gaseous Rh(acac)(C2H4)⁻, doublet, anion of: (acetylacetonato)(ethylene)rhodium / ωB97X-D3(BJ) / r(Rh-O) (center to ligand): 2.215 Å / r(Rh-C) (center to ligand): 2.031 Å / C2H4-Rh-O angle: 138 degrees / O-Rh-O bond angle: 83 deg